Calculated properties

We ran TASK on cubic WNa2O4 and found that its calculated band gap is 6.27 eV. When hexagonal LiI is calculated with strained cells' levels (r2SCAN, without spin-orbit coupling), the holes' deformation potential is 1.6 eV.